Crystal; Symmetry; System; Functional; Remark; Result
Cu substituting for Si at the coincidence interface of tetragonal MoSi₂(110) with Ti(0001); -; areal solute density 1/0.71 nm⁻², commensurate 4:9 surface cells, θ = 0.1°, ε(Ti) = 2.8%, 2.5%; r2SCAN; "not checked against measurements; an idealized interface, with no sites tried inside the Ti; a lower structure may exist; a lower, rearranged form isn't counted"; minimum segregation energy over all sites, relative to a substitutional site in bulk MoSi₂ (negative if bound) 0.09 eV
rutile GeO2; P42/mnm; Fe on Ge's site, charge 0, spin 1, about D2h symmetry, nucleus: O with 1 Fe at 1.87 Å and 2 Ge at 1.87 to 1.91 Å, 1.87 Å from the atom with the most spin, mean of 4 alike; r²SCAN on HSE06 geometries; -; "CQ(¹⁷O) 7.07 MHz; Voronoi spin population of the atom 0.039 electrons"
the reaction CH3CH2CH2* → CH3CHCH2* + H* on Si/Ti-terminated Ti5Si3(0001); -; -; rev-vdW-DF2; "not checked against measurements; the program warned about an electronic state"; ΔE of reaction with adsorbates at infinite separation -0.68 eV
gas-phase reaction Hf(N(CH3)2)3Cp + cyclo[NHSiH2NHSiH2] → Hf(NHSiH2NHSiH2N(CH3)2)(N(CH3)2)2Cp; -; "second reactant: a molecular model of a silazane ring of two Si; surface modeled: silicon nitride"; ωB97X-D3(BJ); a structure keeps a stray imaginary mode; "ΔSr(T = 298 K, P = 1 bar) -188.8 J/(mol K); zero-point energy correction to the reaction enthalpy 8.9 kJ/mol"
the gas-phase reaction Mo(Me-amd)3 + NH3 → Mo(NH2)(Me-amd)2 + HMe-amd; -; Me-amd: N,N'-dimethylacetamidinato; transition-state theory on ωB97M-V//PBE0-D3(BJ); "not checked against measurements; the saddle lies below the separated products; a ground state's spin is unsure; the reactants first form a complex; the barrier from the reactants' complex may be much higher"; "log10(k′/s⁻¹), with k′ the pseudo-first-order rate constant at 100 Pa co-reactant and 200 °C -1.9; log10(k′/s⁻¹), with k′ the pseudo-first-order rate constant at 100 Pa co-reactant and 300 °C 0.1; log10(k′/s⁻¹), with k′ the pseudo-first-order rate constant at 100 Pa co-reactant and 400 °C 1.6"
indium zinc oxide (amorphous, 2 In per 1 Zn); -; "O atom (bonded to 2 In and 2 Zn; 3.06 Å from the defect) at interstitial H (charge -1; as H on metal; nearest metals Zn at 1.6 Å, Zn at 2.2 Å, Zn at 2.7 Å, In at 2.8 Å and Zn at 3.0 Å)"; r2SCAN; "such values missed their lab check; a learned potential made the glass; usually not the lowest form at this charge; includes a lasting rearrangement of the glass"; "C_Q(¹⁷O) 2.77 MHz; η (EFG) 0.71"
α-quartz SiO₂; P3₂21, no. 154; Al on the Si site next to N on the O site, ground-state structure at each charge state q; HSE06; "the supercell may bias an open shell's anisotropy; not checked against measurements"; "hydrostatic strain-induced shift in formation energy for charge state q = 0 at ΔV/V = -1.5% 49 meV; hydrostatic strain-induced shift in formation energy for charge state q = 0 at ΔV/V = +1.5% -48 meV; change in defect formation energy at -2% biaxial strain in the (001) plane for charge state 0 126 meV; change in defect formation energy at +2% biaxial strain in the (001) plane for charge state 0 -129 meV; strain-induced shift in formation energy for the lowest-energy defect orientation, uniaxial stress along [100], -1% strain, q = 0 2 meV; strain-induced shift in formation energy for the lowest-energy defect orientation, uniaxial stress along [100], +1% strain, q = 0 -55 meV"
α-SnO; P4/nmm, no. 129; H interstitial defect next to a H interstitial defect, charge 0, C4v symmetry, atom: the other of the defect's two H, with 1 H as neighbours; r2SCAN; -; "Einstein wavenumber ν̃_E in the stiffest direction with the remaining atoms held fixed 3010 cm^-1; single-atom vibrational frequency along the axis of intermediate stiffness with all other atoms frozen 459 cm^-1; Einstein wavenumber along the softest principal axis (all other atoms fixed) 436 cm^-1"
N-substituted ZnSe (F-43m, Se-site dopant fraction 6.25%, dopant concentration 1.4×10²¹ cm⁻³); -; non-SOC calculation, ordered array of neutral impurities, host at its undoped r2SCAN lattice constants; LAK on r²SCAN geometries; not checked against measurements; "VBM shift upon doping, with host-core alignment 0.043 eV; spectral weight retained by the valence band edge 92 %; percentage contribution of nitrogen to the valence band maximum (VBM) 5.9 %; ΔEC on doping (host-core aligned) -0.258 eV; conduction-band-edge spectral weight after doping 92 %; CBM weight on N 4.7 %"
gaseous Co(acac)(C4H6)⁺; -; cation of: (acetylacetonato)(butadiene)cobalt; ωB97M-V//ωB97X-D3(BJ); a ground state's spin is unsure; GS spin multiplicity 4
non-crystalline In–Ga–Zn oxide with [In]:[Ga]:[Zn] = 2:3:1; -; "In atom (neighbours O at 2.04, 2.07, 2.11 and 2.21 Å; H at 1.85 Å; nearest metal Ga at 3.16 Å; 1.85 Å from the defect) at an O vacancy holding two H (charge 0; as two H on metals; the missing O was bonded to 1 In and 2 Ga; nearest metals Ga at 2.0 Å, In at 2.1 Å, Ga at 2.5 Å, In at 3.0 Å and Ga at 3.4 Å)"; HSE06 on r²SCAN geometries; "such values missed their lab check, which had only other elements; a learned potential made the glass"; "C_Q(¹¹⁵In) -218 MHz; η (EFG) 0.48"
indium gallium oxide (amorphous, 1 In per 1 Ga); -; without defects; LAK on r²SCAN geometries; "such values missed their lab check, which had only other elements; a learned potential made the glass"; "mean absolute ¹¹⁵In quadrupolar coupling constant C_Q averaged over 8 quenched samples 213 MHz; mean absolute ¹¹⁵In quadrupolar coupling constant C_Q (minimum of 8 quenched samples) 192 MHz; mean absolute ¹¹⁵In quadrupolar coupling constant C_Q (maximum of 8 quenched samples) 226 MHz; 1σ quench-to-quench scatter of the mean absolute C_Q of ¹¹⁵In (8 quenched samples) 10 MHz"
monoclinic HfO₂; -; Nb on the Hf site next to a F interstitial defect, ground-state structure at each charge state q; r2SCAN; "the supercell may bias an open shell's anisotropy; not checked against measurements"; "strain derivative of the defect formation energy, dE_f/dε, for biaxial tension in the (001) plane, q = +1, EF at the VBM 50 meV/%; linear coefficient of E_f(ε) for uniaxial stress in the [100] direction, ε > 0 in tension, charge state +1, εF at the VBM 82 meV/%"
Ru₂Al₃; I4/mmm, no. 139; freestanding 0.75-nm-diameter nanowire oriented along the [100] direction, 10 atoms per unit cell, composition Al₆Ru₄; PBEsol on rescaled r²SCAN geometries; this method missed its lab check on elements' work functions; electron work function 4.25 eV
amorphous In-Ga-Zn oxide (In:Ga:Zn = 1:4:1); -; "Ga atom (neighbours O at 1.92, 2.00, 2.02 and 2.04 Å; H at 1.60 Å; nearest metal Ga at 2.91 Å; 1.6 Å from the defect) at an O vacancy holding one H (charge +1; as H on metal; the missing O was bonded to 1 In and 2 Ga; nearest metals Ga at 2.1 Å, In at 2.5 Å, Ga at 2.6 Å, Ga at 3.2 Å and Ga at 3.4 Å)"; HSE06 on r²SCAN geometries; "such values missed their lab check; a learned potential made the glass; the sign means little, as η is near 1"; "quadrupole interaction constant C_Q of the ⁷¹Ga nucleus -11.7 MHz; η (EFG) 0.87"
V₂AlC; P6₃/mmc, no. 194; vacancy-mediated Sc diffusion, substituting for Al, as a complex with a vacant Al site; optB86b-vdW on r²SCAN geometries; not checked against measurements; binding energy of the solute–vacancy pair (positive values mean binding) 0.00 eV
a Si dangling bond (backed by two C and one O) near the interface of SiO2 on 3C-SiC(001); -; 0.8 Å into the 3C-SiC from interface 1; HISS; "one site in one model; shallow levels aren't counted"; "stable charge with the Fermi level at the VBM of 3C-SiC 1 e; stable charge with the Fermi level at the CBM of 3C-SiC 0.00 e"
β-phase Si₃N₄(0001) with mixed surface termination, 6.0 NH₂ plus 6.0 NH per nm²; -; etch step (*N)2(*NH)Si(NH2) + HF(g) + H2O(g) → (*N)2(*NH)SiF + H2O(g) + NH3(g) (HF replacing NH2, with H2O as the proton's relay), simulation cell with a 1.50 nm² cross-section parallel to the surface; transition-state theory on rev-vdW-DF2//r²SCAN+rVV10; "r2SCAN+rVV10 missed its lab check on barriers; a lower path may exist"; "base-10 logarithm of the forward rate constant in s⁻¹ at 25 °C, with the adsorbed state as the initial state -8.8; base-10 logarithm of the forward rate constant in s⁻¹ at 250 °C, with the adsorbed state as the initial state 0.7; base-10 logarithm of the forward rate constant in s⁻¹ at 600 °C, with the adsorbed state as the initial state 5.9"
gaseous BMe2(NHtBu); -; name: (tert-butylamino)dimethylborane; G0W0@ωB97X-D3(BJ)//ωB97X-D3(BJ); -; "binding energy of occupied level 13, counted from the highest, with levels of like energy grouped 16.9 eV; binding energy of occupied level 14, counted from the highest, with levels of like energy grouped 18.7 eV"
α-GaN; -; Mn on the Ga site next to a Li interstitial defect, ground-state structure at each charge state q; HSE06; not checked against measurements; "P_min (q = +1, EF at VBM), lowest principal value of the elastic dipole tensor Pij (P > 0 for expansion) 4.3 eV; middle eigenvalue of the elastic dipole tensor, charge state +1, EF at the valence band maximum (positive for lattice expansion) 7.0 eV; maximum eigenvalue of the elastic dipole tensor Pij for q = +1 and EF = E_VBM (positive = expansive) 11.4 eV"
CH₂C(O)CHCC adsorbate on NiAl(100), Al-terminated; -; -; r²SCAN+rVV10//rev-vdW-DF2; the same calculation in rev-vdW-DF2 missed its lab check; formation energy w.r.t. CH₄(g) + H₂O(g) + H₂(g) 4.72 eV
displacement of one H₂O from [VO(H₂O)₅]²⁺(aq) by C₂H₃O₂⁻(aq) to form [VO(C₂H₃O₂)(H₂O)₄]⁺(aq); -; ligand, in any protonation state: acetate; ωB97M-V/C-PCM//B3LYP-D4 with no outer waters; the same calculation in ωB97M-V/SMD missed its lab check; log K for binding at 25 °C 19.3
bare monoclinic ZrO2(001); -; ordered monolayer of the sulfonic acid C10H5F17O3S (R-SO3H → RSO3* + H*, R = 1H,1H,2H,2H-perfluorodecyl, H* on a surface anion), 1.86 molecules per nm², 1 per cell; rev-vdW-DF2; "not checked against measurements; the surface may rebuild to a lower form; includes a rearrangement of the surface"; "monolayer formation energy per molecule from the uncoated substrate and the vapor (negative values favorable) -3.53 eV; reaction energy per unit area relative to the uncoated surface and gas-phase molecules (negative = favorable) -6.6 eV/nm²"
gas-phase ion-pair formation e⁻ + Se(NH2)(OtBu) → Se(OtBu)⁺ + NH2⁻ + e⁻; -; -; B2GP-PLYP-D3(BJ)//ωB97X-D3(BJ); not checked against measurements; Eth (thermochemical, 0 K) 9.95 eV
gallium zinc oxide (amorphous, 2 Ga per 1 Zn); -; "O atom (bonded to 2 Ga and 1 Zn; 2.82 Å from the defect) at an O vacancy (charge +2; the missing O was bonded to 2 Ga and 1 Zn; nearest metals Zn at 1.7 Å, Ga at 2.2 Å, Ga at 2.6 Å, Ga at 3.1 Å and Zn at 3.1 Å)"; HSE06 on r²SCAN geometries; "such values missed their lab check; a learned potential made the glass; includes a lasting rearrangement of the glass"; C_Q(¹⁷O) 6.15 MHz
gaseous MoCl5(NHMe2); -; name: pentachloro(dimethylamine)molybdenum; binary-encounter-Bethe (BEB) theory on G0W0 levels//ωB97X-D3(BJ); not checked against measurements; "total cross section for ionization by electron impact at 10 eV 0.0628 Å²; total cross section for ionization by electron impact at 12 eV 0.997 Å²; total cross section for ionization by electron impact at 15 eV 4.89 Å²; total cross section for ionization by electron impact at 20 eV 12.4 Å²; total cross section for ionization by electron impact at 30 eV 22.4 Å²; total cross section for ionization by electron impact at 50 eV 30.1 Å²"
gallium zinc oxide (amorphous, 1 Ga per 5 Zn); -; "Zn atom (bonded to 4 O; 2.82 Å from the defect) at interstitial H (charge -1; as H on metal; nearest metals Zn at 1.7 Å, Zn at 1.8 Å, Zn at 2.8 Å, Zn at 3.3 Å and Zn at 3.4 Å)"; r2SCAN; "not checked against measurements; a learned potential made the glass; usually not the lowest form at this charge; without the cell's charged background, about 0.2 eV higher per unit of positive charge; with the core hole its sign may differ"; "ΔEB(Zn 1s, initial state) with respect to the pristine-film Zn average -0.12 eV; defect-induced initial-state shift in the Zn 1s binding energy of the same atom 0.01 eV"
bixbyite Y₂O₃ exposing an adsorbate-free (111) plane; -; "O atom (in C5HF6O2; bonded to C, and to 2 Y of the surface) of reacted hexafluoroacetylacetone (enol) (split into C5HF6O2 (on Y) and H (on O)), at a coverage of 0.52/nm²"; r²SCAN ΔSCF on r²SCAN+rVV10 geometries; "its lab check passed, but had no case like this; other products may be lower"; initial-state term of ΔEB(O 1s) relative to the substrate line 3.02 eV
C2 adsorbed on the mixed aluminum/iridium-terminated (110) face of IrAl already carrying 15.6 aluminum adatoms per square nanometer; -; 1.02 nm² of surface per periodic cell; optB88-vdW//rev-vdW-DF2; "the same calculation in rev-vdW-DF2 missed its lab check on clean surfaces; the surface itself rearranges"; "formation energy ΔEf with respect to gaseous CH₄ and H₂ 4.24 eV; weakening of adsorption relative to the clean surface (positive if weaker) 0.71 eV"
ZrN(100) slab, initially bare, with Br surface coverage of 9.5 atoms per square nanometre; -; simulation cell with a 0.84 nm² cross-section parallel to the surface; RPBE//r²SCAN+rVV10; -; "E_vac − EF 5.27 eV; change in work function from the unmodified surface 3.15 eV"
pristine NiSi(010) in the Pnma setting with b as the smallest lattice parameter; -; "C atom (in C4H9S; bonded to 2 H and 2 C; one of 2 alike) of reacted BuSH (split into C4H9S (on Si) and H (on Si)), at a coverage of 0.89/nm²"; r²SCAN ΔSCF on r²SCAN+rVV10 geometries; "its lab check passed, but had no case like this; the thin slab distorts; the surface is metastable, as it has a lower form; other products may be lower; the hole is probably overscreened in this small cell"; C 1s binding energy (referenced to the Fermi level, calibrated to one measured line) 284.99 eV
HfC; Fm-3m, no. 225; Agᵢ diffusion; optB86b-vdW on r²SCAN geometries; not checked against measurements; "barrier to long-range 3D migration 2.58 eV; solution energy at the highest saddle point, relative to bulk Ag 10.87 eV; ΔE (true interstitial − most stable form, on a host atom's site) 1.59 eV; diffusion barrier between interstitial sites, excluding paths that rest on a host atom's site 0.99 eV"